Calculated properties

formula & symmetry & case & theory & remark & result \\
\hline
cobalt metal & #194 & in uniaxial strain normal to (11-20), lateral lattice held & r²SCAN & past the peak, where the crystal may have given way & true stress σ at a tensile strain of 4.9% -3.55 GPa \\
tungsten monocarbide & #187 & WC-type structure, in tension along [0001], other stresses relaxed & RPBE & past the first instability in r2SCAN & true stress σ at a tensile strain of 15% 85.1 GPa; true stress σ at a tensile strain of 17.5% 92.0 GPa; true stress σ at a tensile strain of 20% 96.6 GPa; true stress σ at a tensile strain of 22.5% 99.3 GPa; true stress σ at a tensile strain of 25% 100.5 GPa; true stress σ at a tensile strain of 27.5% 100.9 GPa \\
rhodium aluminide & #221 & in tension along [100], other stresses relaxed & r²SCAN & - & true stress σ at a tensile strain of 15% 17.7 GPa; true stress σ at a tensile strain of 17.5% 20.3 GPa; true stress σ at a tensile strain of 20% 22.7 GPa; true stress σ at a tensile strain of 22.5% 24.9 GPa; true stress σ at a tensile strain of 25% 26.6 GPa \\
tungsten(IV) selenide & #194 & 2H polytype, in tension along [0001], other stresses relaxed & rev-vdW-DF2 & - & true stress σ at a tensile strain of 11.9% 1.53 GPa; true stress σ at a tensile strain of 12.5% 1.51 GPa; true stress σ at a tensile strain of 12.8% 1.48 GPa; true stress σ at a tensile strain of 13.1% 1.46 GPa; true stress σ at a tensile strain of 13.8% 1.43 GPa; true stress σ at a tensile strain of 15% 1.42 GPa \\